First-principles data

[r²SCAN + transition-state theory with r²SCAN vibrations] Ti5Si3 (space group P63/mcm), Ti-Si divacancy (remark: this method missed its lab check on diffusion in compounds; uses lower magnetic states in which it wasn't relaxed): log10 of the defect's own diffusion coefficient in cm²/s at 300 °C (in the basal plane) = -20.3
[RPBE + transition-state theory with r²SCAN vibrations] adsorbed Si atom on Si-terminated Ta2Si(211) (CuAl2 structure), unreconstructed (remark: the same calculation in r2SCAN missed its lab check on pure metals' adatoms; another, rearranged cut of this plane is lower; this ideal face wouldn't be stable in equilibrium): log10 of the defect's own diffusion coefficient in cm²/s at 300 °C (across [-111]) = -17.2